Calculated properties

DFT-r2SCAN gives the La-Ir-Cu compound La4Ir3Cu in Pmm2, No. 25 (remark: metallic, and in good metals electrons carry most of the heat) a B/G of 4.03, a longitudinal wave speed cL of 3.25 km/s, a transverse speed of sound of 1.40 km/s, an average sound velocity of 1.59 km/s, a Debye temperature TD of 163 K and a glass limit of κ_lat of 0.40 W/(m·K). DFT-r2SCAN gives LaRhPtAs2 in P4/nmm (remark: metallic, and in good metals electrons carry most of the heat) a B/G of 2.71, a longitudinal wave speed cL of 4.52 km/s, a transverse speed of sound of 2.25 km/s, an average sound velocity of 2.52 km/s, a Debye temperature TD of 280 K and a glass limit of κ_lat of 0.70 W/(m·K). DFT-r2SCAN predicts that the V-Mo-Fe compound VMoFe2 in P4/mmm, No. 123 (remark: metallic, and in good metals electrons carry most of the heat) has a B/G of 1.98, a longitudinal wave speed cL of 5.88 km/s, a transverse speed of sound of 3.23 km/s, an average sound velocity of 3.60 km/s, a Debye temperature TD of 453 K and a glass limit of κ_lat of 1.2 W/(m·K). r2SCAN+rVV10 gives Cu2HgSnTe2Se2 in Fmm2, No. 42 a B/G of 2.85, a longitudinal wave speed cL of 3.54 km/s, a transverse speed of sound of 1.73 km/s, an average sound velocity of 1.94 km/s, a Debye temperature TD of 193 K and a glass limit of κ_lat of 0.43 W/(m·K). DFT-r2SCAN gives the Sr-Mg compound Sr13Mg2 in P-1, No. 2 (remark: metallic, and in good metals electrons carry most of the heat) a B/G of 1.75, a longitudinal wave speed cL of 3.01 km/s, a transverse speed of sound of 1.71 km/s, an average sound velocity of 1.90 km/s, a Debye temperature TD of 152 K and a glass limit of κ_lat of 0.26 W/(m·K). r2SCAN+U gives MnCrTi(PO4)3 in R3c, No. 161 a B/G of 2.19, a longitudinal wave speed cL of 8.43 km/s, a transverse speed of sound of 4.49 km/s, an average sound velocity of 5.02 km/s, a Debye temperature TD of 649 K and a glass limit of κ_lat of 1.8 W/(m·K). DFT-r2SCAN predicts that the Hf-Ir-Pt compound HfIrPt2 in P4/mmm, No. 123 (remark: metallic, and in good metals electrons carry most of the heat) has a B/G of 2.00, a longitudinal wave speed cL of 4.72 km/s, a transverse speed of sound of 2.59 km/s, an average sound velocity of 2.88 km/s, a Debye temperature TD of 342 K and a glass limit of κ_lat of 0.88 W/(m·K). DFT-r2SCAN gives calcium zirconium fluoride (Ca2ZrF8) in I-42m, No. 121 a B/G of 2.98, a longitudinal wave speed cL of 6.11 km/s, a transverse speed of sound of 2.94 km/s, an average sound velocity of 3.31 km/s, a Debye temperature TD of 411 K and a glass limit of κ_lat of 1.2 W/(m·K).